Simulation summary

According to r2SCAN, Ca1 Ni5 Sb3 in Cmcm, No. 63 has a colour CIELAB (L*) of 77, a colour CIELAB (a*) of 1, a colour CIELAB (b*) of 13 and a colour CIELAB (C*) of 13.
According to r2SCAN, Sn1 Y1 in Pnma, No. 62 has a field gradient Vzz (Y) of 1.22 ×10²¹ V/m², a field gradient's asymmetry (Y) of 0.65, a field gradient Vzz (Sn) of -13.9 ×10²¹ V/m² and a field gradient's asymmetry (Sn) of 0.15.
According to r2SCAN, Y3RhIr2In2Ge in Amm2 has an absorption of a small sphere in water (400 to 700 nm) of 15 μm²/μm³ and an absorption of a small sphere in water (700 to 1350 nm) of 6.5 μm²/μm³.
At the r²SCAN+U level, CdNpO4 in Cmmm shows a sizes of spin moments (with spin-orbit coupling, Np) of 0.88 μB.
According to HSE06, Co1 Te4 Y5 in I4/m, No. 87 has a calculated band gap of 0.49 eV.
At the r2SCAN level, In8 La2 Sn1 in P4/mmm, No. 123 shows a mean Bader charge (La) of 1.23 e, a mean Bader charge (In) of -0.28 e and a mean Bader charge (Sn) of -0.23 e.
According to r2SCAN, In1 Pd2 Sn1 Sr1 in P2$_{1}$/m, No. 11 has a mean Bader charge (Sr) of 1.43 e, a mean Bader charge (Pd) of -0.92 e, a mean Bader charge (In) of 0.21 e and a mean Bader charge (Sn) of 0.19 e.
According to r2SCAN, CoRh4Ir4 in I4/mmm has a volume of 13.7 Å³/atom.